Q: What does LDA give for wurtzite germanium carbide (initially wurtzite)?
A: The energy relative to the P63/mmc structure is -554.2 meV/atom.